Formula  Symmetry  System  expt.  Functional  Remark  Result
L12 FePt3  Pm-3m  -  ordered moment 3.3 μB (for Fe)  r²SCAN+SOC  not the ground state  DOS within ~0.4 eV of E_F 0.835 states/eV per atom; largest on-site spin moment 3.514 μB; largest orbital moment magnitude on any atom 0.078 μB
Y3CuSnSeS6  No. 1  near pair  -  HSE06  -  d_min(Se–Se) 3.503 angstrom
BaSrCu2Si2  No. 164  -  -  PBEsol  without LO-TO splitting  highest optical phonon frequency at Γ 296 1/cm
Ti3In2  -  (10-11) film, about 8 Å thick ({411} on the underlying cubic axes)  -  PBEsol+SOC  -  DOS within ~0.2 eV of E_F 1.299 states/eV per atom; largest on-site spin moment 0.723 μB; largest orbital moment magnitude on any atom 0.014 μB